Simulation summary

According to r2SCAN, Mg8 Ni1 Rh2 in No. 12 has a ⟨q_Bader⟩(Mg) of 1.44 e, a ⟨q_Bader⟩(Ni) of -3.46 e and a ⟨q_Bader⟩(Rh) of -4.01 e.
According to r2SCAN, C3 V4 in No. 65 has a ⟨q_Bader⟩(V) of 1.30 e and a ⟨q_Bader⟩(C) of -1.73 e.
At the r2SCAN level, Al1 Sr2 Zn1 in No. 11 shows a ⟨q_Bader⟩(Sr) of 1.26 e, a ⟨q_Bader⟩(Zn) of -1.65 e and a ⟨q_Bader⟩(Al) of -0.87 e.
At the r2SCAN level, Ag1 Sr2 Zn5 in No. 63 shows a ⟨q_Bader⟩(Sr) of 1.36 e, a ⟨q_Bader⟩(Ag) of -0.92 e and a ⟨q_Bader⟩(Zn) of -0.36 e.
According to r2SCAN, Hf1 Mg1 Zn11 in No. 12 has a ⟨q_Bader⟩(Mg) of 1.56 e, a ⟨q_Bader⟩(Hf) of 1.38 e and a ⟨q_Bader⟩(Zn) of -0.27 e.
At the r2SCAN level, Mg3 N1 P1 in No. 167 shows a ⟨q_Bader⟩(Mg) of 1.67 e, a ⟨q_Bader⟩(P) of -2.48 e and a ⟨q_Bader⟩(N) of -2.53 e.
At the r2SCAN level, Fe3 Ir2 Pd1 in No. 123 shows a ⟨q_Bader⟩(Fe) of 0.74 e, a ⟨q_Bader⟩(Ir) of -0.82 e and a ⟨q_Bader⟩(Pd) of -0.59 e.
According to r2SCAN, Na1 O3 Rb1 Ru1 in No. 15 has a ⟨q_Bader⟩(Rb) of 0.83 e, a ⟨q_Bader⟩(Na) of 0.88 e, a ⟨q_Bader⟩(Ru) of 1.60 e and a ⟨q_Bader⟩(O) of -1.10 e.
At the r2SCAN+rVV10 level, Bi1 Ca2 Sb1 Zr2 in No. 99 shows a ⟨q_Bader⟩(Ca) of 1.35 e, a ⟨q_Bader⟩(Zr) of 0.53 e, a ⟨q_Bader⟩(Bi) of -1.83 e and a ⟨q_Bader⟩(Sb) of -1.92 e.
At the r2SCAN+rVV10 level, Hf3 S8 V1 in No. 12 shows a ⟨q_Bader⟩(Hf) of 2.22 e, a ⟨q_Bader⟩(V) of 1.65 e and a ⟨q_Bader⟩(S) of -1.04 e.
At the r2SCAN level, Ba3Mg4 in I4/mmm shows a ⟨q_Bader⟩(Ba) of 0.69 e and a ⟨q_Bader⟩(Mg) of -0.52 e.
According to r2SCAN, Ag1 In4 La5 in No. 123 has a ⟨q_Bader⟩(La) of 1.19 e, a ⟨q_Bader⟩(Ag) of -1.19 e and a ⟨q_Bader⟩(In) of -1.19 e.